| Compound | Space group | Case | Theory | Remark | Result |
|---|---|---|---|---|---|
| orthorhombic In4NP3 | Pmm2 | neutral N vacancy defect, 32-atom cell | DFT-HSE06 | doubtful: the moment doesn't fit the electron count, so bands are partly filled on this k-mesh | computed occupied-unoccupied gap 0.000 eV; total spin moment per cell 0.750 Bohr magnetons; largest single-site spin moment (m_max) 0.044 Bohr magnetons |
| β-lead dioxide | - | - | rSCAN | - | computed occupied-unoccupied gap 0.000 eV |
| GeSi11 | P31m | neutral Si vacancy (site 1 of 5), 36-atom cell | DFT (LDA) | - | computed occupied-unoccupied gap 0.000 eV |
| rhombohedral NaZnSeH | R-3m | Cu incorporated on the Zn sublattice, 1 in 8 | SCAN0 | - | computed occupied-unoccupied gap 2.134 eV; total spin moment per cell 1 Bohr magnetons; largest single-site spin moment (m_max) 0.534 Bohr magnetons |
| cubic YCu4In | F-43m | - | r2SCAN+rVV10+SOC | - | computed occupied-unoccupied gap 0.000 eV |
| orthorhombic CdHg4SSe4 | F222 | In incorporated on the Hg sublattice (next to 4 Se), 1 in 12 | DFT-HSE06 | - | computed occupied-unoccupied gap 0.000 eV |
| monoclinic Cd4HgS3Te2 | Cm | Sb incorporated on the Te sublattice (site 1 of 2), 1 in 6 | OFR2 | - | computed occupied-unoccupied gap 0.000 eV |
| monoclinic InAsS | P21/m | Si incorporated on the As sublattice, 1 in 8 | vdW-DF | - | computed occupied-unoccupied gap 0.000 eV |
| monoclinic CaLa2Se4 | P2/m | Bi incorporated on the Ca sublattice, 1 in 4 | DFT-HSE06 | - | computed occupied-unoccupied gap 0.000 eV |
| monoclinic Ba2CaUO6 | P21/c | neutral U vacancy defect, 40-atom cell | DFT-HSE06 | - | computed occupied-unoccupied gap 2.318 eV; total spin moment per cell 6 Bohr magnetons; largest single-site spin moment (m_max) 0.967 Bohr magnetons |
| orthorhombic BaCaCdSb2 | Cmc21 | Ag incorporated on the Cd sublattice, 1 in 6 | DFT-HSE06 | - | computed occupied-unoccupied gap 0.000 eV |
| rhombohedral Ga7P6Sb | R3m | neutral P vacancy defect (site 4 of 6), 42-atom cell | SOGGA11 | - | computed occupied-unoccupied gap 0.000 eV |
| Al2AsSb | Pm | Cd substituting for Al (site 5 of 6), 8.33% Cd | DD-RSH-CAM | - | computed occupied-unoccupied gap 0.000 eV |
| stannite-type Cu2HgSnS4 | - | Ge incorporated on the Hg sublattice, 1 in 4 | TM | - | computed occupied-unoccupied gap 0.000 eV |
| orthorhombic perovskite scandium aluminate | - | Co incorporated on the Sc sublattice, 1 in 8 | evGW@r2SCAN | - | computed occupied-unoccupied gap 4.699 eV |
| orthorhombic PbSe2 (lead diselenide) | Pnnm | neutral Se antisite on the Pb site, 24-atom cell | TM | - | computed occupied-unoccupied gap 0.000 eV |